crystal, space group, system, theory, remark, result
La4NbAs2Te, "P2/m, no. 10", -, HSE06, "doubtful: the run may have ended in a false, metastable or unconverged electronic or spin state", average DOS within approximately ±0.2 eV of the Fermi level 0.507 states/eV per atom; Voigt–Reuss–Hill shear modulus 25.19 GPa; VRH Young's modulus 65.91 GPa
strontium lanthanum tungsten oxide (Sr2LaWO6), "C2/m, no. 12", +0.5% (001) biaxial strain, AM05, -, average DOS within approximately ±0.2 eV of the Fermi level 0.416 states/eV per atom
intermetallic La2Zn5Al3, "P-4m2, no. 115", under an applied pressure of 4.5 GPa, r2SCAN+SOC, doubtful, average DOS within approximately ±0.2 eV of the Fermi level 0.360 states/eV per atom
Mn3Fe3PtPd, P4mm, on the lattice of Mn3Fe3PtNi, N12, doubtful, average DOS within approximately ±0.2 eV of the Fermi level 1.220 states/eV per atom; spin polarization near the Fermi level -3.73 %; highest spin moment of any atom 1.772 μ_B